First-principles data

trigonal Al1 In1 N2 (space group P3m1, No. 156) | WC | computed band gap: 0.94 eV; vs measured: Al0.5In0.5N (alloy, wurtzite, P63mc): optical gap 2.56 eV (film, sputtered on sapphire, degenerate n-type 10^20-10^21 cm-3, Burstein-Moss shifted)